compound  symmetry  system  observed  method  result
Al2Se3  Imm2  -  Al2Se3 (wurtzite, P63mc): band gap 3.1 eV (298 K)  DSH  theoretical min. direct gap 2.965 eV
Y4Te3S4  C2/m  +1.2% shear, axes [100] and [010]  -  DFT-HSE06  theoretical min. direct gap 2.187 eV
CdNa2GeSe4  I-42m  -  -  DFT-r2SCAN  theoretical min. direct gap 1.809 eV
AlGaPSb  R3m  -  -  MN15-L  theoretical min. direct gap 1.158 eV
LiCs2OCl  P4/mmm  -  -  DFT-PBEsol  theoretical min. direct gap 2.122 eV
InAlAsSb  Pmm2  -3.6% biaxial strain in the (100) plane  -  DFT (LDA)  theoretical min. direct gap 0.323 eV
TiSnO3  P21/m  -  -  DFT-HSE06  theoretical min. direct gap 3.275 eV
tetragonal rutile SnO2  -  +1.5% shear, axes [100] and [001]  unstrained SnO2 (tetragonal, P42/mnm): band gap 3.6 eV  DFT-HSE06  theoretical min. direct gap 2.794 eV
Sn2AgYS4  P2/m  -  -  DFT-HSE06  theoretical min. direct gap 1.334 eV
Li2TlSbO4  I-42m  on the lattice of Li2TlAsO4  -  HISS+SOC  theoretical min. direct gap 3.493 eV
Sr2OIBr  Ima2  +1.5% biaxial strain in the (100) plane, other dimensions held  -  DFT-HSE06  theoretical min. direct gap 4.614 eV; energy relative to the unstrained structure 1.955 meV atom⁻¹; average in-plane normal stress (+ tensile, − compressive) 0.655 GPa
NbTaK2O6  R3m  -  -  DFT-r2SCAN  theoretical min. direct gap 2.566 eV